Computed values

formula & symmetry & system & functional & remark & result \\
\hline
Fe$_{3}$GeO$_{4}$ & I-42m & under an applied pressure of 6 GPa & DFT-LDA & not the ground state & density of states within about 0.2 eV of the Fermi level 0.611 states/eV per atom; spin polarisation near the Fermi level -99.78 %; largest spin moment on one atom 3.672 μB \\
FeCoPt & P6$_{3}$/mmc & - & GGA-PBEsol & - & density of states within about 0.2 eV of the Fermi level 0.517 states/eV per atom; spin polarisation near the Fermi level -49.20 %; shear modulus (Hill average) 108.1 GPa; Young's modulus (Hill average) 282.1 GPa; elastic constant C11 417.6 GPa; elastic constant C12 163.3 GPa \\
WAs & Pnma & +3% (001) biaxial strain & r²SCAN & - & density of states within about 0.2 eV of the Fermi level 0.410 states/eV per atom; energy relative to the unstrained cell 19.40 meV/atom; mean in-plane stress, positive in tension 5.703 GPa \\
TaOsAgO$_{6}$ & P312 & -2% (0001) biaxial strain & r²SCAN & - & density of states within about 0.2 eV of the Fermi level 0.249 states/eV per atom; spin polarisation near the Fermi level 99.87 %; largest spin moment on one atom 1.572 μB; energy relative to the unstrained cell 9.119 meV/atom; mean in-plane stress, positive in tension -5.510 GPa \\